Simulation summary

| Crystal | Space group | Case | Method | Remark | Result |
|---|---|---|---|---|---|
| tetragonal BaTiN2 | I-42d | - | PET-MAD-S 1.6 (machine-learned potential) | - | modulus of rigidity (Hill average) 27.39 GPa; VRH Young's modulus 75.36 GPa; c11 200.1 GPa; c12 68.33 GPa; c13 82.04 GPa; c33 98.92 GPa |
| LuOs2Si2 | I4/mmm | - | PET-OMAD-S (machine-learned potential) | - | modulus of rigidity (Hill average) 68.65 GPa; VRH Young's modulus 181.9 GPa; largest normal-mode wavenumber at the simulation cell's Brillouin-zone center 456.3 cm-1; VRH Poisson's ratio 0.325; longitudinal wave speed c_L in a polycrystal 4.577 km/s; transverse elastic wave velocity in the polycrystal 2.331 km/s |
| tetragonal BeZn2CdSe4 | P-42m | - | r2SCAN | - | CBM effective mass 0.15 mₑ |
| tetragonal Zr2TiC3 | I4/mmm | - | PBEsol+DMFT | - | theoretical bandgap 0.00 eV |
| TiCuZnAl | F-43m | - | OFR2 | - | average volume per atom 13.9 A^3/atom |
| tetragonal MgCdGe2Bi4 | I-4 | - | PET-OMat-S (machine-learned potential) | - | modulus of rigidity (Hill average) 10.80 GPa; VRH Young's modulus 29.24 GPa; c11 42.17 GPa; c12 31.10 GPa; c13 27.76 GPa; c33 42.69 GPa |
| monoclinic Li3Au3H4F2 | Cm | - | HSE06 | - | theoretical bandgap 1.75 eV |
| monoclinic PtAu3 | C2/m | +2.4% equibiaxial strain in (001) | r2SCAN | without LO-TO splitting | highest-frequency Γ mode without LO–TO splitting 153 cm-1 |